Relaxed structures from a DFT study of interstitial O near the interface of amorphous HfO2 on amorphous Al2O3

They can include metastable forms and reference structures, such as a clean host or a free molecule. Learned potentials proposed many of the starting structures, and made any amorphous part.

A periodic cell (Al52Hf40O159, charge -1, net moment 1 μB), relaxed in r2SCAN:
251
Lattice="11 0 0 0 11 0 0 0 23.3476" pbc="T T T"
Al 3.299 7.165 -0.002
O 0.76 4.518 0.148
Hf 0.051 6.555 0.242
Hf 1.187 9.504 0.333
Hf 4.704 2.312 0.436
O 2.417 0.175 0.524
O 9.676 3.079 0.511
O 3.754 5.459 0.514
O 7.129 7.256 0.628
Hf 8.177 1.838 0.795
Hf 4.524 9.991 0.951
Hf 8.075 8.946 1.083
O 1.749 7.599 1.154
O 10.059 8.23 1.158
O 4.426 7.83 1.304
O 8.606 10.982 1.473
O 7.487 4.971 1.591
O 1 1.945 1.678
Hf 5.36 5.829 1.841
O 6.322 9.829 1.789
O 4.401 1.167 2.002
O 5.071 3.769 1.953
O 10.194 5.646 2.015
Hf 0.081 3.776 2.153
O 0.894 9.851 2.353
O 7.055 1.76 2.6
O 3.448 9.94 2.632
Hf 2.358 0.727 2.751
O 1.647 4.411 3.057
Hf 2.899 8.002 3.051
Hf 10.669 8.329 3.158
O 8.449 9.032 3.168
Hf 8.438 5.263 3.336
O 3.906 6.283 3.302
Hf 7.397 10.897 3.369
O 9.556 3.483 3.541
O 6.606 6.461 3.49
Hf 5.296 2.637 3.659
O 1.192 7.177 3.693
O 3.487 1.835 4.135
O 9.427 6.958 4.191
O 7.098 3.965 4.345
O 1.268 0.858 4.441
O 8.975 0.563 4.485
O 4.518 4.237 4.602
Hf 2.608 5.171 4.612
Hf 7.469 7.93 4.738
O 6.356 9.743 4.704
O 3.223 8.535 4.932
O 10.774 9.157 4.982
O 6.465 1.554 5.144
Hf 8.402 2.511 5.069
Hf 10.777 0.109 5.493
O 1.913 3.523 5.576
Hf 5.728 5.546 5.649
O 7.757 6.046 5.763
O 5.76 7.577 5.857
Hf 4.646 9.28 6.007
O 4.185 0.26 6.062
Hf 2.639 1.631 6.101
O 10.059 5.096 6.149
O 1.329 6.059 6.054
Hf 10.519 7.189 6.122
O 10.291 2.085 6.191
O 8.577 8.604 6.235
O 3.818 5.865 6.457
O 1.425 0.021 6.829
O 8.107 3.184 6.92
O 4.353 2.815 6.982
Hf 0.644 4.137 7.029
Hf 5.665 1.234 7.178
O 0.93 8.21 7.32
O 9.915 10.618 7.408
O 7.746 0.821 7.509
O 6.286 5.015 7.534
Hf 8.435 5.119 7.515
Hf 7.943 9.83 7.614
Hf 2.566 6.949 7.668
O 5.897 10.115 7.662
O 1.607 2.43 7.832
O 3.715 8.693 7.824
O 9.605 6.936 7.898
Hf 9.437 1.807 8.107
O 10.073 3.815 8.434
O 1.507 5.335 8.417
Hf 0.651 9.936 8.375
O 3.881 0.792 8.631
Hf 4.88 4.025 8.615
O 6.017 2.356 8.906
O 4.132 5.899 9.263
O 0.001 0.815 9.37
O 8.433 9.271 9.403
Hf 4.299 9.933 9.399
Hf 2.221 1.649 9.603
O 8.4 5.489 9.567
O 3.189 3.512 9.686
O 2.149 10.35 9.722
O 2.265 7.306 9.92
O 0.027 8.667 9.921
O 8.887 2.185 10.017
Hf 9.47 7.313 9.95
O 5.824 8.456 9.978
Hf 2.198 5.234 10.316
O 5.875 10.949 10.379
O 0.798 3.79 10.552
Hf 9.607 4.084 10.571
O 5.615 3.982 10.763
Hf 4.567 7.137 10.824
Hf 5.617 1.89 10.86
Hf 7.253 9.61 11.075
O 3.738 1.467 11.224
O 10.496 6.059 11.164
O 3.672 8.96 11.209
Hf 10.19 0.86 11.307
Hf 1.551 8.888 11.355
O 8.362 7.894 11.511
O 1.304 1.433 11.564
O 8.234 0.283 11.769
O 8.216 4.362 12.037
Al 6.5 4.739 12.046
O 3.307 5.907 11.978
O 6.15 6.487 12.008
O 10.209 2.711 12.141
O 10.982 10.111 12.086
Al 0.923 3.164 12.221
Al 2.758 1.165 12.707
O 6.452 2.066 12.689
O 1.256 7.43 12.746
Al 7.47 7.317 12.991
O 6.801 9.09 13.005
O 0.775 4.754 13.08
Al 10.813 6.295 13.051
O 2.128 10.424 13.206
Al 8.107 1.322 13.335
O 2.284 2.837 13.362
O 8.952 6.299 13.522
O 4.265 0.588 13.622
Al 2.806 6.582 13.575
O 9.818 0.725 13.656
O 6.548 4.546 13.836
Al 0.315 10.636 13.861
Al 8.335 4.532 13.97
O 3.571 8.18 13.986
Al 5.609 1.532 14.177
O 8.614 2.793 14.294
Al 3.577 9.993 14.264
O 6.999 0.47 14.527
O 4.418 5.857 14.473
Al 1.548 4.041 14.664
Al 6.792 9.712 14.67
O 6.707 7.309 14.764
O 0.852 1.142 14.889
Al 10.22 2.107 14.898
O 0.036 6.565 14.933
Al 4.882 7.52 15.044
Al 5.387 4.576 15.135
O 2.11 5.761 15.055
O 10.751 9.554 15.141
O 10.858 3.764 15.314
O 5.156 9.482 15.346
O 5.214 2.758 15.402
O 8.165 9.194 15.639
O 8.424 5.19 15.763
O 3.076 10.813 15.772
Al 2.169 1.321 16.04
O 2.419 3.152 15.976
Al 8.062 7.366 15.999
O 9.642 1.177 16.294
Al 10.296 5.326 16.294
Al 0.017 8.286 16.368
Al 9.345 10.37 16.351
O 9.678 7.169 16.672
O 4.203 7.305 16.69
Al 2.353 6.27 16.801
O 5.869 4.845 16.871
Al 4.302 10.313 17.026
O 1.605 7.907 17.114
Al 5.535 2.362 17.168
O 7.275 2.818 17.343
Al 7.694 4.621 17.298
O 0.768 5.511 17.298
O 5.355 0.678 17.39
O 7.166 7.203 17.528
Al 8.542 1.627 17.554
O 10.433 9.705 17.578
O 8.036 10.955 17.631
O 2.507 1.534 17.746
Al 2.552 3.37 17.76
O 9.619 4.413 17.909
O 3.22 5.124 17.884
Al 5.462 7.621 17.876
O 5.42 9.33 18.091
O 2.899 10.076 18.201
O 4.44 3.123 18.426
Al 4.937 4.931 18.451
Al 2.038 8.66 18.653
Al 6.796 10.297 18.661
O 1.177 3.529 18.914
Al 0.171 5.025 18.94
O 7.609 5.131 19.027
O 9.144 2.067 19.124
O 5.209 6.542 19.205
Al 7.96 7.011 19.242
Al 10.675 10.373 19.193
Al 2.654 0.509 19.26
O 0.83 0.646 19.549
O 7.595 8.91 19.492
Al 8.838 3.866 19.565
O 9.646 6.922 19.609
O 0.647 8.996 19.697
O 1.088 6.259 19.919
O 3.024 7.942 19.918
O 6.687 0.46 20.091
Al 0.971 2.323 20.19
O 2.73 2.001 20.296
O 5.376 4.415 20.282
Al 3.975 3.204 20.386
O 9.442 10.789 20.373
Al 8.267 1.29 20.514
O 10.298 4.209 20.53
Al 10.977 7.558 20.465
O 3.771 10.663 20.534
Al 2.667 6.321 20.738
O 7.856 3.065 20.856
Al 5.687 6.091 20.989
O 7.2 7.005 20.97
O 2.988 4.547 21.099
Al 3.955 8.905 21.122
Al 7.223 8.743 21.195
Al 5.277 0.326 21.258
O 5.063 2.252 21.433
Al 6.394 3.502 21.635
O 5.638 9.395 21.561
O 4.297 6.988 21.707
O 0.483 2.417 21.917
Al 9.54 10.627 22.114
O 0.072 8.098 22.182
O 8.477 1.017 22.298
Al 10.379 3.874 22.343
O 6.384 5.113 22.422
O 1.927 6.351 22.4
O 8.377 9.313 22.428
O 9.442 5.54 22.717
O 3.1 8.979 22.767
Al 2.508 4.578 22.878
O 0.067 10.955 22.889
O 5.182 0.417 23.04
O 2.834 2.818 23.224
Al 1.359 1.567 23.281
O 6.636 2.742 23.294
Al 7.779 5.728 23.336

A periodic cell (Al52Hf40O159, charge -1, net moment 1 μB), relaxed in r2SCAN:
251
Lattice="11 0 0 0 11 0 0 0 23.3476" pbc="T T T"
Al 3.315 7.172 0.005
O 0.766 4.529 0.146
Hf 0.05 6.564 0.257
Hf 1.205 9.514 0.313
Hf 4.709 2.321 0.445
O 2.432 0.182 0.505
O 9.682 3.086 0.502
O 3.764 5.463 0.516
O 7.102 7.264 0.633
Hf 8.176 1.853 0.806
Hf 4.511 10.006 0.953
O 1.749 7.622 1.149
Hf 8.047 8.957 1.087
O 10.017 8.214 1.151
O 4.423 7.839 1.315
O 8.593 10.99 1.465
O 7.483 4.974 1.572
O 1.005 1.952 1.664
Hf 5.359 5.841 1.845
O 6.3 9.844 1.803
O 4.397 1.165 2
O 5.066 3.776 1.961
O 10.187 5.632 2.005
Hf 0.075 3.775 2.15
O 0.861 9.883 2.315
O 7.038 1.77 2.589
O 3.419 9.942 2.624
Hf 2.352 0.74 2.743
O 1.64 4.428 3.046
Hf 2.878 8.004 3.053
Hf 10.639 8.385 3.136
O 8.416 9.05 3.167
Hf 8.424 5.257 3.315
O 3.887 6.287 3.306
Hf 7.358 10.911 3.383
O 9.536 3.469 3.509
O 6.593 6.464 3.47
Hf 5.292 2.642 3.668
O 1.146 7.219 3.669
O 3.484 1.833 4.131
O 9.39 6.962 4.151
O 7.083 3.965 4.327
O 1.245 0.887 4.41
O 8.955 0.579 4.464
O 4.5 4.235 4.623
Hf 2.599 5.168 4.614
Hf 7.428 7.926 4.719
O 6.341 9.748 4.73
O 3.179 8.551 4.932
Hf 8.375 2.518 5.05
O 10.723 9.193 4.95
O 6.454 1.538 5.12
Hf 10.757 0.135 5.458
O 1.904 3.51 5.554
Hf 5.672 5.552 5.69
O 7.711 6.048 5.765
O 5.727 7.584 5.843
O 1.253 6.051 6
Hf 10.443 7.154 6.046
Hf 4.606 9.275 6.022
O 4.172 0.26 6.071
Hf 2.636 1.635 6.096
O 10.004 5.041 6.09
O 10.265 2.1 6.179
O 8.565 8.577 6.211
O 3.762 5.921 6.438
O 1.403 0.019 6.781
O 8.052 3.153 6.914
O 4.35 2.816 7.036
Hf 0.608 4.09 6.986
Hf 5.611 1.238 7.232
O 0.824 8.228 7.243
O 9.863 10.643 7.371
O 7.683 0.809 7.535
Hf 8.393 5.083 7.486
O 6.238 5.017 7.554
Hf 2.42 6.979 7.608
Hf 7.893 9.821 7.56
O 5.858 10.058 7.682
O 1.597 2.393 7.814
O 9.569 6.867 7.834
O 3.653 8.666 7.814
Hf 9.388 1.786 8.088
O 1.605 5.22 8.31
Hf 0.608 9.961 8.319
O 10.059 3.793 8.407
O 3.89 0.727 8.648
Hf 4.906 4.057 8.768
O 5.996 2.335 8.974
O 10.954 0.816 9.341
O 8.333 9.194 9.335
Hf 4.276 9.842 9.41
O 8.351 5.437 9.541
O 4.175 5.891 9.541
Hf 2.249 1.633 9.586
O 3.187 3.481 9.68
O 1.936 7.253 9.742
O 2.079 10.342 9.682
Hf 9.399 7.292 9.839
O 10.881 8.741 9.854
O 8.841 2.187 9.989
O 5.793 8.431 10.126
Hf 2.227 5.284 10.256
O 5.864 10.884 10.424
O 0.797 3.837 10.55
Hf 9.607 4.035 10.522
Hf 5.659 1.816 10.912
O 5.649 3.922 10.852
O 10.489 6.038 10.995
O 3.478 8.866 11.07
Hf 7.297 9.585 11.089
O 3.758 1.471 11.221
Hf 4.678 7.152 11.192
Hf 1.429 8.806 11.236
Hf 10.218 0.829 11.28
O 1.327 1.451 11.534
O 8.428 7.844 11.48
O 8.259 0.296 11.749
O 3.086 6.033 12.025
O 6.358 6.38 12.041
O 10.213 2.665 12.099
O 8.321 4.356 12.1
Al 6.596 4.637 12.113
O 0.008 10.113 12.085
Al 0.912 3.176 12.193
Al 2.778 1.192 12.704
O 6.516 2.071 12.739
Al 10.719 6.232 12.75
O 1.023 7.455 12.801
Al 7.593 7.304 13.016
O 0.635 4.751 13.107
O 4.833 8.13 13.107
O 7.12 9.106 13.056
O 2.15 10.505 13.239
Al 8.153 1.292 13.354
O 2.26 2.889 13.351
O 4.306 0.618 13.603
O 9.097 6.295 13.585
O 9.851 0.699 13.692
Al 2.592 6.642 13.654
O 6.608 4.52 13.912
Al 0.374 10.65 13.871
Al 8.403 4.498 14.029
Al 5.655 1.514 14.215
O 8.667 2.763 14.327
Al 3.586 10.007 14.267
O 3.127 8.211 14.371
O 4.335 5.804 14.452
O 7.045 0.441 14.564
Al 1.526 4.07 14.669
Al 6.858 9.661 14.709
O 6.809 7.282 14.766
O 0.885 1.193 14.91
Al 10.255 2.085 14.929
Al 4.866 7.517 14.877
Al 5.365 4.582 15.143
O 1.9 5.811 15.088
O 10.843 9.622 15.215
O 5.173 9.489 15.304
O 5.236 2.738 15.446
O 10.853 3.783 15.367
O 8.24 9.162 15.702
O 8.465 5.164 15.822
O 3.158 10.893 15.775
Al 8.232 7.29 15.913
Al 2.221 1.369 16.036
O 2.434 3.21 15.983
O 10.005 7.059 16.222
O 9.695 1.198 16.354
Al 10.294 5.175 16.45
Al 9.345 10.405 16.384
Al 0.085 8.437 16.498
O 4.311 7.258 16.616
Al 2.357 6.275 16.793
O 5.864 4.87 16.886
Al 4.366 10.291 16.992
Al 5.551 2.352 17.21
O 1.645 7.914 17.164
Al 7.643 4.678 17.345
O 7.285 2.848 17.399
O 0.783 5.497 17.361
O 5.396 0.661 17.484
O 7.37 7.127 17.487
Al 8.566 1.662 17.587
O 10.384 9.676 17.645
O 8.05 10.992 17.638
O 2.523 1.566 17.749
Al 5.608 7.572 17.745
Al 2.557 3.403 17.775
O 3.22 5.163 17.919
O 9.639 4.402 17.974
O 5.507 9.28 17.99
O 2.963 10.079 18.182
O 4.439 3.146 18.43
Al 4.929 4.965 18.461
Al 6.787 10.322 18.636
Al 2.126 8.667 18.684
O 1.198 3.532 18.959
Al 0.202 5.031 19.022
O 7.639 5.138 19.088
Al 2.706 0.513 19.239
O 9.184 2.067 19.159
O 5.335 6.581 19.156
Al 10.706 10.372 19.244
Al 7.995 7.021 19.268
O 0.872 0.635 19.54
O 9.704 6.975 19.536
O 7.595 8.916 19.474
Al 8.846 3.862 19.6
O 0.714 9.007 19.706
O 3.082 7.923 19.929
O 1.113 6.271 19.963
O 6.71 0.452 20.103
Al 1.014 2.295 20.201
O 2.766 1.984 20.305
O 5.364 4.449 20.273
Al 3.986 3.216 20.389
O 9.466 10.782 20.403
Al 8.281 1.286 20.531
Al 0.011 7.58 20.471
O 3.808 10.651 20.518
O 10.291 4.26 20.558
Al 2.697 6.32 20.765
O 7.854 3.055 20.861
Al 5.738 6.114 20.968
O 7.261 7.029 20.998
O 2.989 4.543 21.111
Al 3.999 8.898 21.129
Al 7.248 8.773 21.185
Al 5.295 0.334 21.262
O 5.082 2.264 21.424
Al 6.4 3.511 21.639
O 5.665 9.402 21.577
O 4.336 6.981 21.708
O 0.493 2.427 21.907
Al 9.544 10.639 22.149
O 0.085 8.118 22.185
O 8.482 1.027 22.31
Al 10.39 3.89 22.352
O 6.41 5.124 22.396
O 1.948 6.364 22.413
O 8.384 9.325 22.438
O 9.448 5.564 22.721
O 3.123 8.981 22.759
Al 2.514 4.584 22.889
O 0.083 10.976 22.889
O 5.185 0.428 23.04
O 2.841 2.823 23.226
Al 1.366 1.572 23.274
O 6.637 2.755 23.297
Al 7.781 5.753 23.327

A periodic cell (Al52Hf40O159), relaxed in r2SCAN:
251
Lattice="11 0 0 0 11 0 0 0 23.3476" pbc="T T T"
Al 3.322 7.164 0.032
O 0.77 4.516 0.151
Hf 0.064 6.555 0.251
Hf 1.208 9.507 0.346
Hf 4.717 2.293 0.444
O 2.434 0.173 0.536
O 9.686 3.077 0.509
O 3.768 5.456 0.542
O 7.138 7.266 0.605
Hf 8.191 1.835 0.806
Hf 4.531 9.993 0.981
Hf 8.086 8.944 1.095
O 1.76 7.611 1.171
O 10.07 8.231 1.157
O 4.44 7.829 1.335
O 8.615 10.979 1.473
O 7.491 4.983 1.588
O 1.002 1.942 1.682
O 6.331 9.826 1.804
Hf 5.371 5.817 1.853
O 4.423 1.147 2.013
O 5.08 3.756 1.954
O 10.2 5.644 2.014
Hf 0.083 3.773 2.153
O 0.891 9.867 2.353
O 7.075 1.764 2.614
O 3.447 9.936 2.659
Hf 2.356 0.725 2.761
O 1.656 4.413 3.043
Hf 2.909 7.996 3.073
Hf 10.676 8.336 3.154
O 8.453 9.036 3.173
Hf 8.443 5.266 3.334
O 3.92 6.28 3.33
Hf 7.392 10.895 3.373
O 9.552 3.482 3.531
O 6.607 6.468 3.486
Hf 5.292 2.63 3.663
O 1.191 7.177 3.696
O 3.479 1.834 4.134
O 9.427 6.963 4.182
O 7.091 3.971 4.335
O 1.26 0.859 4.444
O 8.967 0.559 4.489
O 4.509 4.225 4.606
Hf 2.602 5.164 4.607
Hf 7.462 7.934 4.733
O 6.358 9.753 4.725
Hf 8.391 2.512 5.05
O 3.207 8.522 4.962
O 10.777 9.16 4.979
O 6.45 1.559 5.146
Hf 10.768 0.11 5.487
O 1.895 3.519 5.567
Hf 5.712 5.555 5.629
O 7.744 6.051 5.747
O 5.752 7.585 5.858
O 1.32 6.06 6.043
Hf 4.635 9.283 6.021
O 4.168 0.262 6.067
Hf 2.622 1.635 6.101
O 10.045 5.094 6.124
Hf 10.514 7.189 6.097
O 10.283 2.092 6.178
O 8.58 8.607 6.221
O 3.807 5.857 6.464
O 1.41 0.025 6.835
O 8.095 3.182 6.903
O 4.324 2.813 6.981
Hf 0.625 4.138 7.011
Hf 5.643 1.24 7.174
O 0.909 8.213 7.316
O 9.895 10.628 7.405
O 7.722 0.83 7.492
O 6.266 5.008 7.509
Hf 8.413 5.118 7.484
Hf 2.548 6.956 7.649
Hf 7.916 9.842 7.576
O 5.873 10.123 7.675
O 1.584 2.438 7.832
O 3.691 8.7 7.834
O 9.582 6.931 7.867
Hf 9.416 1.809 8.079
O 10.056 3.821 8.418
O 1.479 5.348 8.401
Hf 0.631 9.937 8.366
O 3.843 0.794 8.645
Hf 4.855 4.04 8.596
O 5.982 2.368 8.906
O 4.103 5.909 9.273
O 10.981 0.83 9.362
O 8.382 9.273 9.371
Hf 4.259 9.937 9.414
O 8.35 5.494 9.533
Hf 2.193 1.652 9.602
O 3.163 3.514 9.673
O 2.107 10.348 9.745
O 2.227 7.319 9.93
Hf 9.407 7.341 9.882
O 10.98 8.677 9.914
O 8.84 2.193 9.981
O 5.771 8.466 10
Hf 2.182 5.237 10.285
O 5.827 10.964 10.399
Hf 9.557 4.08 10.519
O 0.752 3.843 10.574
O 5.586 4.002 10.766
Hf 4.512 7.148 10.845
Hf 5.576 1.913 10.858
O 10.458 6.077 11.069
Hf 7.22 9.631 11.055
O 3.697 1.495 11.238
O 3.624 8.967 11.234
Hf 10.16 0.863 11.277
Hf 1.506 8.886 11.356
O 8.319 7.895 11.478
O 1.255 1.474 11.578
O 8.207 0.302 11.758
O 8.206 4.421 12.028
Al 6.478 4.754 12.045
O 3.196 5.942 12.001
O 6.101 6.497 12.006
O 10.131 2.712 12.1
O 10.951 10.123 12.074
Al 0.832 3.205 12.23
Al 2.712 1.221 12.715
O 6.431 2.111 12.685
Al 10.7 6.303 12.847
O 1.11 7.446 12.828
Al 7.425 7.342 12.953
O 6.778 9.111 12.987
O 0.571 4.774 13.153
O 2.104 10.453 13.176
Al 8.095 1.369 13.312
O 2.228 2.928 13.337
O 8.955 6.362 13.527
Al 2.733 6.592 13.625
O 4.2 0.664 13.671
O 9.799 0.742 13.652
O 6.564 4.608 13.846
Al 0.312 10.672 13.828
Al 8.345 4.568 13.942
O 3.49 8.2 14.008
Al 5.586 1.576 14.182
O 8.63 2.838 14.291
Al 3.533 10.019 14.251
O 6.989 0.512 14.508
O 4.369 5.889 14.463
Al 6.782 9.758 14.64
Al 1.546 4.044 14.674
O 6.673 7.298 14.721
O 0.861 1.173 14.859
Al 10.211 2.084 14.895
Al 4.849 7.551 15.023
Al 5.373 4.638 15.121
O 2.008 5.763 15.08
O 10.781 9.627 15.15
O 5.141 9.51 15.289
O 5.206 2.838 15.37
O 10.884 3.705 15.374
O 10.756 6.745 15.457
O 8.162 9.188 15.582
O 8.477 5.261 15.791
O 3.001 10.752 15.784
Al 8.053 7.323 15.874
Al 2.168 1.309 16.045
O 2.424 3.15 15.986
O 9.616 1.177 16.288
Al 9.317 10.378 16.329
Al 10.326 5.07 16.397
Al 0.161 8.493 16.432
O 9.782 7.309 16.486
O 4.292 7.354 16.693
Al 2.265 6.231 16.815
O 5.878 4.893 16.865
Al 4.327 10.296 16.984
Al 5.505 2.404 17.124
O 5.271 0.735 17.232
O 1.658 7.909 17.165
O 7.254 2.829 17.328
Al 7.676 4.632 17.301
O 0.722 5.487 17.403
Al 8.506 1.62 17.548
O 7.309 7.204 17.496
O 10.436 9.749 17.584
O 8.022 10.935 17.613
O 2.474 1.525 17.756
Al 2.552 3.361 17.78
Al 5.576 7.639 17.84
O 9.586 4.32 17.898
O 3.208 5.152 17.883
O 5.518 9.36 18.047
O 2.968 10.062 18.217
O 4.428 3.152 18.406
Al 4.925 4.972 18.441
Al 2.123 8.651 18.701
Al 6.896 10.222 18.718
O 1.187 3.53 18.962
O 7.634 5.12 19.036
O 9.13 2.029 19.117
Al 0.171 5.033 19.058
O 5.307 6.575 19.187
Al 10.713 10.379 19.22
Al 2.702 0.498 19.263
Al 8.01 6.958 19.267
O 9.731 6.854 19.517
O 7.672 8.843 19.526
O 0.878 0.621 19.59
Al 8.827 3.819 19.563
O 0.674 8.975 19.671
O 1.128 6.248 19.985
O 3.069 7.922 19.961
O 6.715 0.426 20.085
Al 1.028 2.296 20.213
O 2.78 1.99 20.291
O 5.384 4.429 20.265
Al 4.003 3.212 20.389
O 9.463 10.771 20.381
Al 8.279 1.271 20.527
O 10.267 4.217 20.537
Al 0.005 7.549 20.462
O 3.8 10.644 20.551
Al 2.705 6.313 20.792
O 7.853 3.038 20.852
Al 5.725 6.084 20.992
O 7.274 6.96 21.002
O 3.013 4.537 21.13
Al 7.267 8.698 21.235
Al 3.998 8.892 21.154
Al 5.304 0.311 21.262
O 5.092 2.243 21.422
O 5.686 9.373 21.548
Al 6.407 3.489 21.647
O 4.34 6.972 21.731
O 0.503 2.424 21.917
Al 9.563 10.624 22.13
O 0.077 8.089 22.171
O 8.495 1.009 22.304
Al 10.389 3.876 22.352
O 6.396 5.095 22.422
O 1.957 6.353 22.437
O 8.412 9.306 22.442
O 9.458 5.542 22.72
O 3.135 8.974 22.788
Al 2.525 4.57 22.908
O 0.095 10.96 22.888
O 5.194 0.397 23.041
O 2.849 2.807 23.239
Al 1.368 1.562 23.29
O 6.647 2.727 23.301
Al 7.789 5.733 23.328
